Formula	Case	Theory	Remark	E_seg at the most stable segregation site, relative to a substitutional site in bulk CoSi (negative if bound) [eV]
C on the Si site at the coincidence interface between B20 CoSi(001) and N-terminated TiN(111)	Γ = 1/1.15 atoms/nm², 6:15 interface supercell, twisted by 0°, TiN lattice strained 1.5% and -2.4%	RPBE	not checked against measurements; an idealized interface, with no sites tried inside the TiN; the host has moments that may be an artifact; the interface was relaxed in a higher electronic state; the solute relaxes over 1 Å off that site	-1.78